1. intermetallic FeBi2 (I4/mcm): DFT (r2SCAN) net magnetization 0.0 μB/atom
2. intermetallic SrMgAg2 (Pnma): DFT (r2SCAN) net magnetization 0.0 μB/atom
3. γ-ZrH (P42/mmc): DFT (r2SCAN) net magnetization 0.0 μB/atom
4. La2SnO5 (lanthanum tin oxide) (C2/c): r2SCAN+rVV10 net magnetization 0.0 μB/atom
5. CaZnGe (P63/mmc): DFT (r2SCAN) net magnetization 0.0 μB/atom
6. ScInS3 (scandium indium sulfide) (Cmc2_1): r2SCAN+rVV10 net magnetization 0.0 μB/atom
7. DyMoB4 (Pbam): DFT (r2SCAN) (remark: 4f moments left out) net magnetization 0.0 μB/atom
8. PrPdGeSi (Cmcm): DFT (r2SCAN) (remark: 4f moments left out) net magnetization 0.0 μB/atom
9. Co3Be2B (Cmmm): DFT (r2SCAN) net magnetization 0.0 μB/atom
10. FeNiAs4 (iron nickel arsenide) (P2/m): DFT (r2SCAN) net magnetization 0.0 μB/atom
11. Hf4CoN2 (hafnium cobalt nitride) (Cmcm): DFT (r2SCAN) (remark: the magnetic order is undecided) net magnetization 0.0 μB/atom
12. CdGa4Sb4Se (R3m): HSE06+D3 net magnetization 0.0 μB/atom
13. Ti4AsN3 (P6_3/mmc): DFT (r2SCAN) net magnetization 0.0 μB/atom
14. La4Bi3 (I-43d): r2SCAN+rVV10 net magnetization 0.4 μB/atom
15. CaIn (Pm-3m): r2SCAN+rVV10 net magnetization 0.0 μB/atom
16. Sr2GaGeP (Cmc2_1): r2SCAN+rVV10 net magnetization 0.0 μB/atom